Simulation summary

ytterbium(II) bromide(010) surface (space group Pnnm), 10.1 Å film | r²SCAN (remark: 4f levels left out) | ionization potential: 7.70 eV
LaK3Br6(11-20) surface (space group R-3), 16.5 Å film | rev-vdW-DF2 | ionization potential: 6.28 eV
Mo2VCsO8, slab model of the (10-10) surface, about 15 Å thick | HISS | ionization potential: 5.61 eV
BiYO2I2 (space group P4mm), 2D sheet, 3 layers | BEEF-vdW (remark: doubtful) | ionization potential: 6.50 eV
AuLiS2(100) surface (space group C2/m), 13.4 Å film | r²SCAN | ionization potential: 6.19 eV
Ga3PAs2, slab model of the (010) surface, about 10 Å thick ({10-10} on the underlying hexagonal axes), with Sb for the outermost As | TASK | ionization potential: 3.99 eV
VTlK2Se4(001) surface (space group I-42m), 7.6 Å film | r²SCAN | ionization potential: 5.69 eV
RuMo2Te4(010) surface (space group P-1), 13.9 Å film | LDA | ionization potential: 4.98 eV
InHg2CsSe4(100) surface (space group I222), 13.7 Å film | WC | ionization potential: 5.24 eV
chromium selenide bromide, point defect Sb_Se in a sheet, 1 in 12 | HISS (remark: doubtful) | ionization potential: 6.69 eV
As5P (space group Aem2), 2D sheet, 2 layers | rev-vdW-DF2 (remark: doubtful) | ionization potential: 4.37 eV
LuScS2Br2 (space group Pmm2), sheet, 1 layer | MS-B86bl (remark: doubtful) | ionization potential: 6.79 eV
GaHg2CsSe4(010) surface (space group I222), 12.4 Å film | HSE06 | ionization potential: 6.20 eV
Ca2MnI6, sheet | HSEsol | ionization potential: 7.11 eV
InSiO3(11-20) surface (space group P-31m), 7.1 Å film | LDA | ionization potential: 7.13 eV
Cs2PoCl2Br4(101) surface (space group I4/mmm), 12.5 Å film | GGA-PBEsol | ionization potential: 6.36 eV
SnIn2S(110) surface (space group I-42d), 4.4 Å film | HSE06 | ionization potential: 5.04 eV
rubidium hexachlorotellurate(101) surface (space group I4/m), 11.8 Å film | GGA-PBEsol | ionization potential: 6.16 eV
HgTl2Se2(010) surface (space group Pbam), 17.1 Å film | HSE06 | ionization potential: 5.44 eV
Ca5SrSe6(010) surface (space group C2/m), 6.3 Å film | HISS | ionization potential: 4.76 eV
ScAgP2Se6, sheet | GGA-PBEsol | ionization potential: 5.61 eV
rubidium hexafluorohafnate(11-20) surface (space group P-3m1), 12.2 Å film | LDA | ionization potential: 8.12 eV
Ge2Si(100) surface (space group Cmc21), 11.8 Å film, hydrogen-capped | GGA-PBEsol | ionization potential: 4.41 eV
NiMn2O8, 2D sheet | PBEsol+U | ionization potential: 7.96 eV
AgRbS3, slab model of the (001) surface, about 10 Å thick (on the ordered crystal's own axes), with Se for the outermost S | GGA-PBEsol | ionization potential: 4.68 eV
Li5NBr2(010) surface (space group Immm), 9.0 Å film | optB88-vdW | ionization potential: 3.20 eV
RbGeF2Cl (space group P21/m), (010) surface, 12.0 Å film | HSE06 | ionization potential: 6.58 eV
Al2AuAgO4(11-20) surface (space group P-6m2), 7.2 Å film | HSE12s | ionization potential: 4.88 eV
SrRbCl2Br(101) surface (space group P4/mbm), 9.4 Å film | LDA | ionization potential: 6.83 eV
CdZn4Se4Te (space group Imm2), (010) surface, 4.1 Å film | r²SCAN | ionization potential: 5.22 eV
Ga4InPAs4(010) surface (space group Imm2), 4.0 Å film | GGA-PBEsol | ionization potential: 5.04 eV
Cu2HgSiSeTe3 (space group Cm), (010) surface, 4.3 Å film | GGA-PBEsol (remark: doubtful: the cells may differ in a second way, such as a distortion that only some of them made, so their differences needn't come from the stated change) | ionization potential: 5.19 eV